ordered KBr$_{0.625}$Cl$_{0.375}$ in R$\bar{3}$m, #166; r²SCAN+rVV10; ⟨q$_{Bader}$⟩(K) 0.84 e; ⟨q$_{Bader}$⟩(Br) -0.83 e; ⟨q$_{Bader}$⟩(Cl) -0.86 e
RbTlW2O8 in P-3m1; r²SCAN; m$_{e}$* (∥ ab) 6.7 m₀; m$_{e}$*[001] 12 m₀